Simulation summary

Ge5Si3 in P3m1, at 1.5 GPa by GFN1-xTB (tight binding) -> atomic volume 23.0 Å3/atom
rhombohedral ordered Cd0.2Zn0.8Se in R3m, #160 by SevenNet-l3i5+D3(BJ) (machine-learned potential) -> atomic volume 23.8 Å3/atom
orthorhombic ordered Sn0.5Ge0.25Si0.25 in Pmm2, #25, -1% equibiaxial strain in (001) by DFT (LDA) -> atomic volume 26.6 Å3/atom
hexagonal BaTiTe3 (barium titanium telluride) in P63/mmc, #194 by DFT (PBE) -> atomic volume 32.3 Å3/atom